decomposition of adsorbed SiHOCH(CH<sub>2</sub>N(CH<sub>3</sub>)<sub>2</sub>)(CH<sub>3</sub>) to adsorbed 1-dimethylamino-2-propoxide and adsorbed SiH on Ni(111), dmap: 1-dimethylamino-2-propoxide by r2SCAN+rVV10//rev-vdW-DF2 (remark: not checked against measurements) => reaction energy (each species adsorbed separately) 0.01 eV
splitting of chemisorbed Ru(C<sub>2</sub>H<sub>4</sub>) into a ruthenium adatom and adsorbed C<sub>2</sub>H<sub>4</sub> on Ru(10-11) by r2SCAN+rVV10//rev-vdW-DF2 (remark: this method puts whole depositions too far uphill) => reaction energy (each species adsorbed separately) -0.11 eV
reaction SiCl4* → SiCl3* + Cl* on Si-terminated tetragonal MoSi2(112) precovered with 3.2 CH per nm², cell cross-section 1.24 nm^2 by rev-vdW-DF2 (remark: not checked against measurements) => reaction energy (each species adsorbed separately) -1.83 eV
CH<sub>3</sub>CH* dissociation to CH<sub>3</sub>* + CH* on Mo<sub>5</sub>Si<sub>3</sub>(110)-Si by optB88-vdW//rev-vdW-DF2 (remark: not checked against measurements) => reaction energy (each species adsorbed separately) -0.09 eV
hydroxylated α-cristobalite SiO<sub>2</sub>(101) with 4.9 single silanols per nm², reaction O-Hf(C5H5)(NMe2)2* + H2 → O-HfH(C5H5)(NMe2)* + HNMe2 (co-reactant's ligand exchange; following O-H* + HfCp(NMe2)3 → O-Hf(C5H5)(NMe2)2* + HNMe2; the grafted Hf is bonded to one O of the surface), periodic surface cell, 1.63 nm² by r2SCAN+rVV10 (remark: not checked against measurements; other bonds change too) => reaction energy (from the separated reactants to the separated products) 1.05 eV, reaction energy (from the separated reactants to the adsorbed products, before desorption) 0.06 eV, desorption energy of the gaseous product 0.99 eV
CH<sub>2</sub>CCH<sub>2</sub>(a) → CH<sub>2</sub>CCH(a) + H(a) on the Mo(321) facet by r2SCAN+rVV10//rev-vdW-DF2 (remark: not checked against measurements) => reaction energy (each species adsorbed separately) -0.83 eV
HCHO(a) → CH<sub>2</sub>(a) + O(a) on the Rh(211) facet by RPBE//rev-vdW-DF2 (remark: not checked against measurements) => reaction energy (each species adsorbed separately) -0.28 eV
bare W(110), reaction Ru(dmpd)2 → Ru(dmpd)* + dmpd* (Ru(dmpd)2 = bis(2,4-dimethylpentadienyl)ruthenium), 1.13 nm² cell by RPBE//r2SCAN+rVV10 (remark: not checked against measurements) => reaction energy (from the separated reactants to the adsorbed products) -2.04 eV
the reaction BOC(CF3)(CHC(CF3)(O))* → hfac* + B* on Ir(211), hfac: hexafluoroacetylacetonate by rev-vdW-DF2 (remark: not checked against measurements) => reaction energy (each species adsorbed separately) 0.36 eV
*PF<sub>2</sub> → *PF + *F on the Co/Si-terminated CoSi(100) facet by r2SCAN+rVV10//rev-vdW-DF2 (remark: not checked against measurements; the slab's lower magnetic state isn't used) => reaction energy (each species adsorbed separately) -0.29 eV
TiO<sub>2</sub> glass, reaction Ti-O + NH3 → Ti-NH2 + H-O of one molecule with one Ti-O bond, attack at the Ti of one TiO6 unit, 2.02 Å bond taken as typical, leaving O shared by 3 Ti at 109° and 129° to this bond by r2SCAN+rVV10 (remark: this method missed its lab check on reaction energies; a learned potential made the glass; other bonds change too; the search is unsure in glasses with a metal; the attacked bond doesn't fully break) => reaction energy (from the free gas and the empty glass, negative if favourable) 1.41 eV
the reaction SiI2CH2CHCH2* → CH2CHCH2* + SiI2* on Si-terminated IrSi(011) (axes b < a < c) by RPBE//rev-vdW-DF2 (remark: not checked against measurements) => reaction energy (each species adsorbed separately) -0.38 eV